crystal & case & method & remark & result \\
\hline
bare Co(0001) surface & reaction CoCp(CO)2 → C7H4CoO2* + H* (by C-H scission; CoCp(CO)2 = dicarbonyl(cyclopentadienyl)cobalt), 0.84 nm² cell & optB88-vdW//r2SCAN+rVV10 & not checked against measurements; other bonds change too & reaction energy from the separated reactants to the adsorbed products, with the surface annealed -1.82 eV \\
hydroxylated α-cristobalite SiO$_{2}$(101) (4.9 single silanols/nm²) & tricarbonyl(trimethylenemethane)ruthenium adsorbed on a full inhibitor layer of (dimethylamino)trimethylsilane (bound by SiMe3(NMe2) + H* → SiC3H9* + C2H7N; 2.5 per nm²), 1.63 nm² cell & transition-state theory on HSE06-D3(BJ)//r2SCAN+rVV10 & not checked against measurements; with estimated vibrations & log10 of the rate constant for non-dissociative desorption in s⁻¹ at 150 °C 12.8 \\
a-HfO$_{2}$ (6.7 OH/nm²) & reaction [C4H7O2]* + Hf(NMe2)4 → NMe2* + [C4H7O2]Hf(NMe2)3* (Hf(NMe2)4 = tetrakis(dimethylamido)hafnium) at a full inhibitor layer of butanoic acid (bound by nPrCOOH + OH* → C4H7O2* + H2O; 5.0 per nm²), 1.19 nm² cell, gas at 10 Pa & transition-state theory on r2SCAN+rVV10 & not checked against measurements; from a constrained structure, not a true saddle; one patch of a glass that a learned potential made; with estimated vibrations & activation energy for reaction out of the adsorbed state from the Arrhenius equation at 250 °C 3.23 eV; log10 of the pre-exponential factor for the reaction from the adsorbed state in s⁻¹ at 250 °C 7.5; log10 of the first-order rate constant for reaction of the adsorbed species, in s⁻¹, at 250 °C -23.6; log10 γ (γ = reaction probability per collision) at 250 °C -37.0 \\
bare Cu(111) & RuO4 adsorbed on a full inhibitor layer of butyltrihydroxysilane (bound by Si(nBu)(OH)3 → SiC4H11O3* + ½ H2; 5.4 per nm²), less one molecule per cell,, 1.48 nm² cell & rev-vdW-DF2//r2SCAN+rVV10 & not checked against measurements; includes a rearrangement of the surface; it binds more strongly between the inhibitors; the reference layer relaxed to a lower form & molecular E$_{ads}$, negative for exothermic adsorption -0.69 eV \\
bare Ru(0001) surface & bis(ethylcyclopentadienyl)ruthenium adsorbed on a full inhibitor layer of 1-octanethiol (bound by OctSH → C8H17S* + ½ H2; 5.7 per nm²), less one molecule per cell,, 1.57 nm² cell, gas at 10 Pa & transition-state theory on r2SCAN+rVV10 & not checked against measurements; the reference layer relaxed to a lower form; with estimated vibrations & lg θ$_{eq}$ for molecular adsorption at 250 °C, with no reactions considered -10.0 \\
Si$_{0.5}$Ge$_{0.5}$(100) with Si–Ge dimers each carrying OH on the Si and H on the Ge, the OH alternating sides along the row & Mo(CO)6 adsorbed, 1.22 nm² cell & rev-vdW-DF2//r2SCAN+rVV10 & not checked against measurements; one random arrangement of the alloy & molecular E$_{ads}$, negative for exothermic adsorption -0.49 eV \\
bare Mo(110) & reaction MoF6 → MoF4* + F* + F* at a full inhibitor layer of aniline (bound by aniline → C6H6N* + ½ H2; 2.6 per nm²), 1.54 nm² cell, gas at 10 Pa & transition-state theory on rev-vdW-DF2//r2SCAN+rVV10 & not checked against measurements; each molecule is taken to wait as the bound ion; the inhibitors move aside, over an unknown barrier; with estimated vibrations & log10(k$_{rev}$/s⁻¹) at 400 °C 2.3 \\
bare TiN(100) & reaction [C5H4N]* + MoO2Cl2 → Cl* + [C5H4N]MoO2Cl* at a full inhibitor layer of pyridine (bound by pyridine → C5H4N* + ½ H2; 4.5 per nm²), 1.78 nm² cell, gas at 10 Pa & transition-state theory on optB88-vdW//r2SCAN+rVV10 & not checked against measurements; from a constrained structure, not a true saddle; the adsorbed precursor is ionized, so this holds only at about one per cell; the top may be a constrained point on the way into the layer; with estimated vibrations & log10 of the first-order rate constant for reaction of the adsorbed species, in s⁻¹, at 400 °C -5.5 \\
native oxide of Co metal (wurtzite CoO(0001) model, 5.7 bridging OH groups per nm²) & reaction Ru(EtCp)2 → C14H17Ru* + H* (by C-H scission, and then H2O leaves to the gas; Ru(EtCp)2 = bis(ethylcyclopentadienyl)ruthenium) at a full inhibitor layer of 3-hexyne (bound by hexyne + H* → C6H11*; 2.8 per nm²), less one molecule per cell,, 1.40 nm² cell, gas at 10 Pa & transition-state theory on HSE06-D3(BJ)//r2SCAN+rVV10 & not checked against measurements; with estimated vibrations & log10(r$_{net}$ / s⁻¹) per site at 150 °C, competing reactions neglected -11.7; log10(r$_{net}$ / s⁻¹) per site at 250 °C, competing reactions neglected -8.9; log10(r$_{net}$ / s⁻¹) per site at 350 °C, competing reactions neglected -7.1 \\
NiAl (110), bare & reaction [C4H9S]* + MoCl5 → Cl* + [C4H9S]MoCl4 at a full inhibitor layer of butanethiol (bound by BuSH → C4H9S* + ½ H2; 6.5 per nm²), less one molecule per cell,, 0.92 nm² cell, gas at 10 Pa & transition-state theory on rev-vdW-DF2//r2SCAN+rVV10 & not checked against measurements; a lower path may exist; each molecule is taken to wait as the bound ion; from a constrained structure, not a true saddle; the adsorbed precursor is ionized, so this holds only at about one per cell; the reference layer relaxed to a lower form; the top may be a constrained point on the way into the layer; with estimated vibrations & log10 of the first-order rate constant for reaction of the adsorbed species, in s⁻¹, at 400 °C -1.9 \\
amorphous Si3N4 with 4.3 NH2 and 4.3 NH per nm², carrying the product of N-H* + MoO2(acac)2 → N-MoO2(acac)* + Hacac & H2 adsorbed, 2.33 nm² cell, gas at 10 Pa & transition-state theory on rev-vdW-DF2//r2SCAN+rVV10 & not checked against measurements; one patch of a glass that a learned potential made; the precursor's own reaction is doubtful; the reference surface relaxed to a lower form; the slab has a lower form & lg θ$_{eq}$ for molecular adsorption at 250 °C, with no reactions considered -7.5 \\
amorphous MoO3 with 4.1 OH per nm² (a model of molybdenum's native oxide), carrying the product of Ru(dmbd)(CO)3 → Ru(dmbd)(CO)2* + CO & reaction Ru(dmbd)(CO)2* + H2 → RuH(CO)2(dmbd·H)*, 1.46 nm² cell, gas at 10 Pa & transition-state theory on r2SCAN+rVV10 & not checked against measurements; from a constrained structure, not a true saddle; its electronic state is in doubt; one patch of a glass that a learned potential made; the precursor's own reaction is doubtful; with estimated vibrations & log10 of the pre-exponential factor for the reaction from the adsorbed state in s⁻¹ at 250 °C 14.0; log10 of the first-order rate constant for reaction of the adsorbed species, in s⁻¹, at 250 °C 6.4 \\